Computed values

compound	space group	method	result
Ag3RuI2F6	C2/m	DFT-HSE06	calculated smallest valence-to-conduction band separation at the same k-point 0.91 eV
Ba3ZrTi2O9	P-3m1	DFT-r2SCAN	mean Ba Bader volume 20.9 Å³; mean Zr Bader volume 9.8 Å³; mean Ti Bader volume 7.0 Å³; mean O Bader volume 12.7 Å³
Na2TlInSe4	I-4	r2SCAN+rVV10	conduction-band density-of-states effective mass 0.25 m0; effective DOS Nc (T = 300 K) 3.2e+18 cm^-3; CB1–CB2 separation 1.64 eV; hole effective mass 0.73 m0; hole density-of-states effective mass 0.77 m0; valence-band effective DOS at 300 K 1.7e+19 cm^-3
YMg8Zn4	I4/mmm	DFT-r2SCAN	DOS at the Fermi level 0.31 per eV per atom